- ScZnRhO4 (Imma, No. 74), under biaxial strain of +1.5% in the (100) plane, other dimensions fixed: PBEsol (remark: without LO-TO splitting) highest phonon wavenumber at q = 0 (without LO–TO splitting) 612 1/cm
- HfFe4Pd (F-43m, No. 216): r2SCAN unit cell dimension a 6.901 Å, density 10.27 g/cm3, average nearest-neighbor distance 2.578 Å, shortest bond length from Hf to its first coordination sphere 2.861 Å, longest center-to-vertex distance in the Hf coordination polyhedron 2.988 Å
- ordered AlP0.5As0.5 (P3m1, No. 156), biaxial ε_∥ = -2.4%, (0001) plane: r2SCAN strain component in the direction normal to (0001) 1.131 %
- Ba3SrHf2S8 (C2, No. 5): r2SCAN (remark: without LO-TO splitting) highest phonon wavenumber at q = 0 (without LO–TO splitting) 387 1/cm
- MgAl2O4 spinel (Fd-3m, No. 227): r2SCAN lowest Γ-point phonon frequency excluding acoustic modes (imaginary reported as negative) 270.2 1/cm, κ_l,avg (300 K) 37.52 W/m·K, orientation-averaged phonon thermal conductivity at 300 K for isotopically pure material 38.02 W/m·K; vs experiment: thermal conductivity = 0.15 W/(cm K) (spinel, single crystal, 298 K)
- SnP (C2/m, No. 12): SCAN+rVV10 calculated E_g 0.37 eV
- Zn4HgSeTe4 (I-4, No. 82): r2SCAN harmonic mean of the directional hole effective masses 0.218 m₀
- Sr2ZrTiO6 (C2/m, No. 12), biaxial ε_∥ = -0.8%, (001) plane: PBEsol total energy per atom referenced to zero strain 1.531 meV/atom, mean in-plane stress σ_∥ (positive = tensile) -2.424 GPa
- TaNb2Co6Cu3 (Immm): vdW-DF3-opt1 V/N 12.0 Å³ per atom
- Rb2HgSe2 (I4/mmm, No. 139): r2SCAN harmonic mean of the directional hole effective masses 1.144 m₀
- Zr2TiTe6 (C2/m): rev-vdW-DF2 calculated E_g 0.00 eV
- LaIrGaN (P4/nmm, No. 129), in the LaPtGaN lattice: PBEsol DOS within ~0.2 eV of E_F 0.398 states/eV per atom
- BaCaCuGe (R3m, No. 160): r2SCAN+rVV10 V/N 32.2 Å³ per atom
- CsAg2Cl2I (P21/m): r2SCAN+SOC E_f -1.12 eV/atom
- Mg2Ni3As (R-3m): r2SCAN lowest Γ-point phonon frequency excluding acoustic modes (imaginary reported as negative) 120.7 1/cm
- Ba2Au (P-3m1, No. 164): r2SCAN (remark: without LO-TO splitting) highest phonon wavenumber at q = 0 (without LO–TO splitting) 85 1/cm